{"formula": "tetragonal Ir2HfIn", "sg": "No. 139", "xc": "DFT (r2SCAN)", "magnetic moment per atom [μ_B/atom]": 0.0}
{"formula": "cubic MgCo7Si16", "sg": "No. 225", "xc": "DFT (r2SCAN)", "cell volume per atom [Å^3/atom]": 13}